Simulation summary

PbYBiZrO6 (space group P4bm); r2SCAN+rVV10; magnetic moment per atom 0.00 μB/atom
Pt₂AgCd (space group I4/mmm, #139); DFT-r2SCAN; theoretical density 15.32 g/cm3; E_compound − E_competing phases 27 meV/atom; E_coh per atom 4.03 eV atom⁻¹; total density of states (TDOS) at E_F 0.33 per eV per atom
TiNb₄O₅ (space group P4/mmm, #123), spin-orbit: if heavy; r2SCAN with the coupling to phonons; electronic heat capacity coefficient calculated with r2SCAN, after any correction for spin-orbit interaction 10.23 mJ/(mol K²)
(0001) Ni₂Be₃Si surface (space group P3m1, #156), spin polarisation off; DFT-r2SCAN; surface energy per unit area 1.79 J/m²
Ra₂PbTiO₆ (space group Fm3̄m, #225); DFT-r2SCAN; magnetic moment per atom 0.00 μB/atom
wilkmanite (Ni₃Se₄) (space group C2/m, #12); DFT-r2SCAN; bulk elastic modulus 81 GPa
InAlSe₃ (space group Cmc2₁, #36); an optimally tuned hybrid (PBE-based, with a spin-orbit correction); computed direct–fundamental bandgap difference (optimally tuned hybrid functional) 0.12 eV
(211) Cs₃TlI₄ surface (space group Im3̄m, #229); r2SCAN+rVV10; surface energy per unit area 0.22 J/m²